crystal  space group  case  functional  remark  volume [Å³ per atom]
VMnAl₂  P4/mmm  -1.5% (001) biaxial strain  r²SCAN  doubtful  13.7